DFT results

[DFT (r2SCAN)] orthorhombic BiB₃O₆: rms displacement along one axis at 0 K (Bi) = 0.031 Å, rms displacement along one axis at 0 K (B) = 0.048 Å, rms displacement along one axis at 0 K (O) = 0.049 Å
[r²SCAN+rVV10] LaO(NO3) (space group Pcca): rms displacement along one axis at 0 K (La) = 0.033 Å, rms displacement along one axis at 0 K (N) = 0.056 Å, rms displacement along one axis at 0 K (O) = 0.069 Å